crystal & system & method & remark & result \\
\hline
amorphous InGaZnO4 of low density (5.53 g/cm³) & Zn atom (bonded to 5 O; to 4 O without the defect; 2.89 Å from the defect) at interstitial H (charge +1; as a hydroxyl; nearest metals Zn at 2.5 Å, In at 2.6 Å, Zn at 2.6 Å, Ga at 2.7 Å and Zn at 2.9 Å) & HSE06 on r2SCAN geometries & such values missed their lab check; a learned potential made the glass; the structure isn't a minimum in HSE06; includes a lasting rearrangement of the glass; the sign means little, as η is near 1 & C_Q(⁶⁷Zn) -20.3 MHz \\
amorphous 1:1:2 indium-gallium-zinc oxide & Zn atom (neighbours O at 1.83, 1.85 and 1.99 Å; nearest metal Ga at 2.75 Å; 2.39 Å from the defect) at an O vacancy (charge +2; the missing O was bonded to 1 Ga and 2 Zn; nearest metals Zn at 2.4 Å, Zn at 2.5 Å, Ga at 3.0 Å, Zn at 3.6 Å and Zn at 3.6 Å) & HSE06 on r2SCAN geometries & such values missed their lab check; a learned potential made the glass; the sign means little, as η is near 1 & C_Q(⁶⁷Zn) 49.8 MHz; EFG tensor asymmetry 0.90 \\